1. hcp Ni, -3% biaxial strain in the (10-10) plane: MEAM (force field) energy difference ΔE with respect to the unstrained lattice 24.04 meV per atom, mean in-plane normal stress in the tension-positive convention -12.26 GPa
2. NiCuIr [Imma], at 4.5 GPa: GGA-PBEsol DOS near E_F (about ±0.2 eV) 1.558 states/eV per atom, spin polarization near E_F -5.84 %, largest on-site spin moment 0.286 μ_B
3. Ga4S4SeTe [C2/m, No. 12], at 3 GPa: GGA-PBEsol lattice parameter a 9.997 Å, cell length b 4.215 Å, c-axis length 10.01 Å, mass density 5.564 g/cm^3, average distance from each atom to its closest neighbor 2.531 Å, minimum first-shell distance around Se 2.741 Å
4. In3Ga2AlP6 [Pm], at 3 GPa: r²SCAN lattice parameter a 5.617 Å, cell length b 3.956 Å, c-axis length 11.91 Å, mass density 4.372 g/cm^3, average distance from each atom to its closest neighbor 2.380 Å, minimum first-shell distance around In 2.494 Å
5. CoNiCu3 [Imm2, No. 44]: r²SCAN DOS near E_F (about ±0.2 eV) 0.516 states/eV per atom, spin polarization near E_F -35.17 %, largest on-site spin moment 2.008 μ_B
6. WSe3O12 [C2], -2% uniaxial strain along [001]: HSE mean atomic volume 9 Å^3/atom
7. Hf2Fe2Ir2AlGa [P-4m2]: LDA computed band-gap energy 0.0 eV
8. Hf8SiC3 [R-3m]: r²SCAN E_form -0.6 eV/atom
9. LaCo2Ge2 [I4/mmm, No. 139]: rev-vdW-DF2+U+SOC DOS near E_F (about ±0.2 eV) 0.887 states/eV per atom
10. V2NbCu3 [P4/mmm, No. 123], on the lattice of V2NbIr3: HSE compression modulus 130 GPa
11. LuScSi [I4/mmm], -1% biaxial strain in the (001) plane: r²SCAN lattice parameter a 4.118 Å, c-axis length 15.14 Å, mass density 6.414 g/cm^3, average distance from each atom to its closest neighbor 2.874 Å, minimum first-shell distance around Sc 2.863 Å, distance from scandium to the furthest atom in its first coordination sphere 2.912 Å
12. AuAgPd2In2 [P3m1, No. 156]: rSCAN DOS near E_F (about ±0.2 eV) 0.364 states/eV per atom